r2SCAN+rVV10 run on cubic ZrHfBa2S6 in Fm-3m, cubic finished: EFG tensor eigenvalue Vzz for Ba = 0.00 ×10²¹ V/m², EFG tensor eigenvalue Vzz for Hf = 0.00 ×10²¹ V/m², EFG tensor eigenvalue Vzz for Zr = 0.00 ×10²¹ V/m², EFG tensor eigenvalue Vzz for S = 0.80 ×10²¹ V/m², EFG asymmetry parameter η at the S site = 0.00, S quadrupolar coupling constant CQ (absolute value) = 1.34 MHz